First-principles data

CoCm7Cl12 (space group R-3) by r2SCAN+U+rVV10 => energy above the ground-state hull 92 meV atom⁻¹, density ρ 6.24 g/cc, total magnetic moment 0.00 μB per formula unit, formation energy per atom including spin-orbit coupling -1.917 eV per atom
Ca3Sb2F (space group Pnma, #62) by r2SCAN+rVV10 => mean Bader atomic volume of calcium 14.6 Å³, mean Bader atomic volume of antimony 50.3 Å³, mean Bader atomic volume of fluorine 14.7 Å³